* AbC AcB antiparallel stacking of bilayer CdI2-type ZnBr2, sites lettered from the bottom, anions in capitals: HSE06 on r2SCAN+rVV10 geometries (remark: not checked against measurements) valence band maximum relative to the vacuum above (at 0.24 of the way from Γ to M) -7.775 eV, share of the valence band maximum on layer 1 from the bottom 51 %, share of the valence band maximum on layer 2 from the bottom 49 %, conduction band minimum relative to the vacuum above (at M) -3.075 eV, share of the conduction band minimum on layer 1 from the bottom 43 %, share of the conduction band minimum on layer 2 from the bottom 57 %
* bilayer of α-In2Se3-type Ga2Te3 (fourfold side up) on α-In2Se3-type Ga2Te3 (fourfold side down) in AbBcA BcAaB stacking, sites lettered from the bottom, anions in capitals: rev-vdW-DF2 (remark: not checked against measurements; rough, as the gap is nearly or fully closed; a layer's own planes slip at some shifts, so it may keep its form only by symmetry) valence band maximum relative to the vacuum above -4.507 eV, conduction band minimum relative to the vacuum above -4.527 eV
* van der Waals heterostructure of monolayer PtS2 on polar monolayer Ga2Te3 (α-In2Se3 structure), 2×2 on √3×√3 cells, rotated by 30°, the polar layer strained to fit, the polar layer's dipole towards PtS2, which lies on its fourfold side: rev-vdW-DF2 (remark: not checked against measurements; rough, as the gap is nearly or fully closed) valence band maximum relative to the vacuum above -4.861 eV, conduction band minimum relative to the vacuum above -4.847 eV
* a bilayer of ZrSSe (S-Zr-Se from the bottom) on ZrSSe (Se-Zr-S from the bottom) in AcB AcB stacking, sites lettered from the bottom, anions in capitals: LDA (remark: not checked against measurements) valence band maximum relative to the vacuum above -5.912 eV, conduction band minimum relative to the vacuum above -5.536 eV